- 2H-WSe2 in P6_3/mmc, missing Se atom complexed with the H interstitial, 2H polytype, at the measured lattice, charge +1, atom: W with 1 H at 2.05 Å and 5 Se at 2.51 to 2.53 Å, 2.0 Å from the defect: HSE06 ΔSCF on r²SCAN geometries (remark: such values missed their lab check, which had only other elements) core-level W 4f binding-energy shift (relative to the perfect crystal) 0.64 eV
- 2H-WS2, Se atom occupying a S lattice site, 2H polytype, at the measured lattice, charge 0, atom: W with 5 S at 2.40 Å and 1 Se at 2.52 Å, 2.5 Å from the defect: r²SCAN ΔSCF (remark: such values missed their lab check, which had only other elements) core-level W 4f binding-energy shift (relative to the perfect crystal) -0.07 eV, initial-state part of the W 4f shift (relative to the perfect crystal) -0.06 eV, final-state (screening) part of the W 4f shift (relative to the perfect crystal) -0.01 eV